Be4BO4N [R3m]
functional: HSE06+D3
magnetic moment per atom: 0.00 Bohr magnetons per atom

KLa2Ti6Bi10 [Fmmm]
functional: r2SCAN+rVV10
remark: the magnetic order is undecided
magnetic moment per atom: 0.03 Bohr magnetons per atom

Y8AlSi2O16(AsO4) [P1, #1]
functional: DFT (r2SCAN)
magnetic moment per atom: 0.00 Bohr magnetons per atom

orthorhombic LaInO3 [Pnma, #62]
functional: r2SCANh
magnetic moment per atom: 0.00 Bohr magnetons per atom

W5N6 [P63/mcm, #193]
functional: r2SCAN+rVV10
magnetic moment per atom: 0.00 Bohr magnetons per atom

CaCd3Sb4O14 [R-3m, #166]
functional: r2SCAN+rVV10
magnetic moment per atom: 0.00 Bohr magnetons per atom

V2Si4O13 [P1]
functional: DFT (r2SCAN)
magnetic moment per atom: 0.00 Bohr magnetons per atom

BiTeI [P-3m1, #164]
functional: rev-vdW-DF2
magnetic moment per atom: 0.00 Bohr magnetons per atom